{"formula": "cubic Ba2O6TaTl", "sg": "Fm-3m", "case": "+1.6% uniaxial strain parallel to [001]", "xc": "r²SCANh", "calculated band gap [eV]": 3.71}
{"formula": "cubic Cu4MoRh", "sg": "F-43m", "xc": "PBEsol", "density of states within about 0.2 eV of the Fermi level [states/eV per atom]": 0.800, "shear modulus (Hill average) [GPa]": 91.33, "Young's modulus (Hill average) [GPa]": 240.8, "elastic constant C11 [GPa]": 354.2, "elastic constant C12 [GPa]": 154.0, "elastic constant C44 [GPa]": 85.89}
{"formula": "W3MoO8", "sg": "Pmm2", "xc": "HSE06+D3(BJ)", "hole mass (harmonic mean over directions) [m_e]": 0.459, "shear modulus (Hill average) [GPa]": 74.20, "Young's modulus (Hill average) [GPa]": 187.9, "highest zone-centre vibration of the computed cell [cm⁻¹]": 773.9, "Poisson's ratio (Hill average)": 0.266}
{"formula": "trigonal Pt2Se6Ti", "sg": "P-3m1", "case": "external pressure of 4 GPa", "xc": "r²SCAN+D3(BJ)", "change in volume [%]": -8.090}
{"formula": "rhombohedral AsCrF6", "sg": "R-3", "xc": "r²SCAN+rVV10", "mean electron mass [electron masses]": 1.09}
{"formula": "rhombohedral GaTeY2", "sg": "R-3m", "xc": "LDA", "density of states within about 0.2 eV of the Fermi level [states/eV per atom]": 0.454, "mean Fermi velocity [10⁵ m/s]": 4.851}
{"formula": "cubic ordered NaBr0.75Cl0.25", "sg": "Pm-3m", "xc": "PBEsol", "volume [Å³ per atom]": 25.2}
{"formula": "monoclinic Al4O8Ti", "sg": "C2/m", "xc": "r2SCAN", "volume [Å³ per atom]": 10.2}
{"formula": "Ba2ZrS2Se2", "sg": "I4/mmm", "xc": "PET-OMat-S (machine-learned potential)", "energy of formation [eV per atom]": -1.88}
{"formula": "RbLiZnS2", "sg": "C2/c", "xc": "HSE06+BSE", "refractive index at 589 nm with excitons": 2.299}
{"formula": "ZnMoN2", "sg": "P63/mmc", "case": "+1.5% biaxial strain in the (10-10) plane", "xc": "r2SCAN", "volume [Å³ per atom]": 10.0}
{"formula": "rhombohedral ReTa2V3", "sg": "R-3m", "xc": "PET-OMat-S (machine-learned potential)", "bulk modulus [GPa]": 224}
{"formula": "TiN", "sg": "P-6m2", "xc": "r2SCAN", "lowest optical phonon at the zone centre (negative if imaginary) [cm⁻¹]": 477.0}
{"formula": "wolframite-type scandium orthoniobate", "sg": "P2/c", "case": "+3% equibiaxial strain in (001)", "xc": "PBEsol", "energy relative to the unstrained cell [meV/atom]": 17.55, "mean in-plane stress, positive in tension [GPa]": 7.788}
{"formula": "Cd3Hg2Zn2Se7", "sg": "R3m", "xc": "PBEsol", "volume [Å³ per atom]": 26.6}
{"formula": "tetragonal C6MoTa3V2", "sg": "P4mm", "xc": "PET-OMat-S (machine-learned potential)", "lowest optical phonon at the zone centre (negative if imaginary) [cm⁻¹]": 84.37}